{"formula": "monoclinic Ti2CrMnO8", "sg": "Cm", "xc": "DFT (r2SCAN)", "Cr–neighbour distance averaged over the 5 closest atoms [Å]": 1.869, "Ti–neighbour distance averaged over the 5 closest atoms [Å]": 1.936}